HfO2 (Pca21, no. 29), W_Hf center, charge -2, spin 1, about C1 symmetry, nucleus: O with 3 Hf at 2.02 to 2.76 Å and 1 W at 2.09 Å, 2.09 Å from the atom with the most spin by r2SCAN on HSE06 geometries (remark: this charge is never the stable one; the electron may be partly the host's own; in a test radical the isotropic part was over 25% off the all-electron value) -> isotropic ¹⁷O hyperfine constant A_iso -1.54 MHz, ¹⁷O anisotropic HFCC A_aniso (A∥ = A_iso + 2A_aniso) 2.32 MHz
OH⁻/N(CH3)4⁺ etching of the Si-H bond of the SiH2(GeH3)-H cluster (model for SiGe) in water, 3 further explicit waters, etchant at 1 mol/L, its parts already together, an alternative to the lowest path found, associative path by r2SCAN-D4/SMD//B3LYP-D4 (remark: this method missed its lab check) -> largest free energy barrier at 25 °C measured from the reactants or any preceding minimum 61.4 kJ mol⁻¹
hydroxylated α-Al2O3(1-102) with terminal and bridging OH densities of 4.1 and 4.1 nm⁻² respectively, ordered monolayer of the silanetriol C6H8O3Si (O-H* + R-Si(OH)3 → O-Si(OH)2R* + H2O, R = phenyl), 4.11 molecules per nm², 2 per cell by optB88-vdW on rev-vdW-DF2 geometries (remark: this kind of calculation missed its lab check; such changes were mostly too negative; the silanes aren't cross-linked; protons moved, so the layer isn't quite the equation's product) -> work function shift relative to the uncoated surface, from the vacuum potential step in the absence of band bending -0.16 eV
substrate-free ZrO2 film 8 cation layers thick, cut parallel to the (101) plane of the tetragonal P42/nmc crystal, indexed on a 3.6 × 3.6 × 5.2 Å cell, with 4 × (O replaced by 2 F) on each face per 45 Å² cell by r2SCAN+rVV10 (remark: the same calculation in HSE06 missed its lab check; it may have no barrier to the lower form; only metastable; the k-mesh can miss a band edge) -> E_vac − E_VBM(bulk) on the side with the lower vacuum level 8.32 eV
1T-HfS2, Pb_Hf center by r2SCAN+rVV10 -> unpaired-spin count for q = -1 1, unpaired-spin count for q = -2 0.0, Pb site-projected magnetic moment inside the PAW augmentation sphere, defect charge -1 0.17 μ_B
amorphous InGaO_x (In/Ga = 1/2), O atom (bonded to 3 Ga; 3.24 Å from the defect) at an O vacancy holding one H (charge -1; as H on metal; the missing O was bonded to 3 Ga; nearest metals Ga at 1.9 Å, Ga at 2.1 Å, Ga at 2.4 Å, Ga at 2.7 Å and Ga at 3.4 Å) by r²SCAN (remark: not checked against measurements; a learned potential made the glass; it may ionize in a larger cell; metals trap two of the electrons, and in HSE06 such forms are almost never as stable as charge +1; without the cell's charged background, about 0.2 eV higher per unit of positive charge; with the core hole its sign may differ) -> initial-state O 1s core-level binding energy shift relative to the O average in the defect-free film 0.11 eV, initial-state O 1s core-level binding energy shift relative to the same atom in the defect-free structure 0.07 eV
bixbyite In2O3 (Ia-3, no. 206), Sn_In–V_O complex, on the In site with 6 O neighbours at a mean 2.19 Å, net spin 0 μB at charge +3 and 1 μB at charge +2 by DD-r2SCAN (remark: one charge is never the lowest (negative U); the pair isn't bound at some charges; such values missed their lab check) -> relaxation energy in charge state +3, from the equilibrium geometry of charge state +2 0.76 eV, Huang–Rhys factor in charge state +3, starting from the geometry of charge state +2 23, effective phonon frequency ħΩ for charge state +3 in the +3/+2 configuration coordinate diagram 27 meV, effective phonon frequency ħΩ for charge state +2 in the +3/+2 configuration coordinate diagram 22 meV
clean copper (100) surface, ordered monolayer of the phosphonic acid C11H26NO3P (R-PO(OH)2 → RPO3H* + ½ H2, R = 11-aminoundecyl) by optB88-vdW on rev-vdW-DF2 geometries (remark: not checked against measurements; a small difference, which magnifies errors; at one density or more, a proton has passed between the heads, so the equation gives their average form) -> energy change per molecule added on taking the packing density from 4.51 to 5.26 per nm² (negative if energy is released) -3.1 eV
beta-Ga2O3 (C2/m), Se on O's site, on the O site with 4 Ga neighbours at a mean 2.01 Å, net spin 0 μB at charge +4 and 1 μB at charge +3, in a metastable form at charge +3 by HSE06 (remark: it has rearranged away from the named sites; one charge is never the lowest (negative U); an unsure charge correction; from an extrapolated curve; such barriers missed their lab check, and real ones can be far lower) -> height of the crossing point above the initial-state minimum in the configuration coordinate diagram, electron capture at q = +4 0.01 eV, nonradiative electron capture barrier in the Marcus approximation, charge state +4 before capture 0.00 eV
Se2W, Se recoil, 2H polytype, bonded to 3 W, 168-atom cell at 0 K, at r2SCAN+rVV10's lattice, kicked about 3° off [11-20], 47° from pointing at a bonded neighbour, on a line that passes 0.2 Å from the Se atom 3.3 Å ahead, one trajectory after a recoil of 29.7 eV by r2SCAN molecular dynamics -> distance of the primary knock-on atom (PKA) from its initial position at 695.14 fs 3.33 Å, distance of the primary knock-on atom (PKA) from its initial position at 1037.85 fs 3.08 Å
pre-reaction complex of the gas-phase ligand exchange TaH(CH3O)4 + AlH3 → TaH2(CH3O)3 + AlH2(CH3O), singlet by r2SCAN-D4//ωB97X-D3(BJ) (remark: not checked against measurements) -> enthalpy at 298 K with respect to the infinitely separated reactants -143.8 kJ mol⁻¹
amorphous Si2N2O with 1.7 NH2, 3.4 OH and 3.4 NH per nm², etch step (*O)SiF3 + HF(g) → *OH + SiF4(g) (HF breaking the last Si-O back bond, with a neighbouring group of the surface as the proton's relay; once the site has reacted with 2 HF; the site also has a dative bond to *NH2), at the Si that starts bonded to F at 1.64, F at 1.64, F at 1.67, N at 1.74 and O at 1.77 Å, whose 1.77 Å bond breaks, 1.18 nm² cell by rev-vdW-DF2//r2SCAN+rVV10 (remark: r2SCAN+rVV10 missed its lab check on barriers; a higher saddle may lie on the way; its edge-sharing tetrahedra may be unusually reactive; one patch of a glass that a learned potential made; one site of one small amorphous model; other bonds change too; the reference surface relaxed to a lower form; the surface is metastable, as it has a lower form) -> ΔE‡ relative to the adsorbed reactants 1.41 eV, transition-state energy minus the sum of the isolated reactant energies 0.62 eV, ΔE‡_rev (adsorbed products → TS) 1.09 eV
GaP, Te_P–V_Ga complex, charge +1, spin 3/2, about C3v symmetry, nucleus: P with 4 Ga at 2.36 to 2.37 Å, 3.79 Å from the atom with the most spin, mean of 3 alike by PBEsol on HSE06 geometries (remark: the ground state is unsure; not a gapped ground state in this method; the isotropic part lacks core polarization; in a test radical the isotropic part was over 25% off the all-electron value) -> ³¹P Fermi contact hyperfine constant 13.2 MHz, ³¹P anisotropic hyperfine coupling constant b (A∥ = a + 2b) 6.34 MHz
bare GaN(10-10), etch step *GaCl + Cl2(g) → *GaCl-Cl + Cl (on 1 N), where Cl is shared with Ga (Cl2 splitting its Cl-Cl bond; once the site has reacted with 1 Cl2), 0.99 nm² cell by rev-vdW-DF2//r2SCAN+rVV10 (remark: not checked against measurements; a barrierless path may exist; a higher saddle may lie on the way; a lower path may exist; the saddle covers only a later part of the step) -> activation energy from the initial state 0.50 eV, relative energy of the transition state, with the separated reactants as zero -2.15 eV
reaction Al(EtCp)* → Al* + (EtCp)* on Al-terminated NiAl(100) by harmonic transition-state theory on RPBE//rev-vdW-DF2 (remark: an adsorbate's ring lies on the surface, and has nearly left its metal; the barrier may be far too high, as the path may not begin at the reactant's lowest pose) -> log10 of the forward rate constant in s⁻¹ at 200 °C 13.0, log10 of the forward rate constant in s⁻¹ at 300 °C 13.1, log10 of the forward rate constant in s⁻¹ at 400 °C 13.1
HfZrO4 (Pc), C on O's site next to Mg on Hf's site, polar orthorhombic phase, Hf and Zr in alternate (001) planes, charge -1, spin 1/2, on the O site with 2 Hf and 1 Zr at a mean 2.11 Å, about C1 symmetry, nucleus: Zr with 6 O at 2.06 to 2.44 Å and 1 C at 2.31 Å, 2.31 Å from the atom with the most spin by PBEsol on HSE06 geometries (remark: the isotropic part lacks core polarization) -> b(⁹¹Zr) (axial hf coupling, A∥ = a + 2b) -5.42 MHz
gaseous TaCl4(OPh), name: tetrachloro(phenoxo)tantalum by G0W0@ωB97X-D3(BJ)//ωB97X-D3(BJ) (remark: not checked against measurements) -> binding energy of the occupied level numbered 13 from the HOMO, degenerate sets counted once 14.4 eV, binding energy of the occupied level numbered 14 from the HOMO, degenerate sets counted once 15.1 eV, binding energy of the occupied level numbered 15 from the HOMO, degenerate sets counted once 15.1 eV, binding energy of the occupied level numbered 16 from the HOMO, degenerate sets counted once 15.5 eV, binding energy of the occupied level numbered 17 from the HOMO, degenerate sets counted once 16.2 eV, binding energy of the occupied level numbered 18 from the HOMO, degenerate sets counted once 17.0 eV
α-quartz O2Si, Zr_Si–Na_i complex, charge 0, spin 1/2, about C1 symmetry by DD-PBE0 on HSE06 geometries (remark: this charge is never the stable one) -> total spin population on the Na atoms 0.00 electrons, total spin population on the O atoms 0.26 electrons, total spin population on the Si atoms 0.02 electrons, total spin population on the Zr atoms 0.71 electrons
clean ruthenium (0001) surface, ordered monolayer of the thiol C18H38S (R-SH → RS* + ½ H2, R = octadecyl), 4.54 molecules per nm², 2 per cell by optB88-vdW on rev-vdW-DF2 geometries (remark: not checked against measurements; noisy by about 0.05 eV) -> work function Φ of the uncoated substrate 5.32 eV
SiH3OCH3 + AlH3 → SiH4 + AlH2(CH3O) ligand-exchange transition state in the gas phase, singlet path by ωB97X-D3(BJ) -> distance between the Si and O atoms of the bond being broken 1.91 Å, MBO(Si–O) for the breaking bond 0.54, distance between the Al and H atoms of the bond being broken 1.74 Å, MBO(Al–H) for the breaking bond 0.41, interatomic distance R(Si-H) of the incipient bond 1.65 Å, Mayer bond index for the forming Si-H bond 0.55
Al3Y (P63/mmc, no. 194), random distribution of yttrium vacancies, 6.2 per 100 lattice sites, or 25% of the Y sites by PBEsol (remark: a cell changed shape, which a film might not allow) -> typical nearest-neighbour Y–Y separation 4.03 Å, typical nearest-neighbor distance from Y to Al 2.96 Å, typical nearest-neighbour Al–Al separation 2.73 Å
clean nickel (111) surface, ordered monolayer of the carboxylic acid C13H10O2 (R-COOH → RCOO* + ½ H2, R = biphenyl-4-yl), 3.21 molecules per nm², 1 per cell by optB88-vdW on rev-vdW-DF2 geometries (remark: not checked against measurements) -> energy change per molecule on reaction of the gas with the uncoated surface (negative if energy is released) -1.75 eV
HCOOH(a) → HCO(a) + OH(a) on the platinum (111) surface by rev-vdW-DF2 (remark: not checked against measurements) -> reaction energy with each species adsorbed separately 0.68 eV
NbSi2 (P6222, no. 180), freestanding [10-10]-oriented nanowire, 0.82 nm in diameter,, 30 atoms per repeat, as Nb10Si20 by PBEsol on rescaled r2SCAN geometries (remark: this method missed its lab check on elements' work functions) -> electron work function 4.20 eV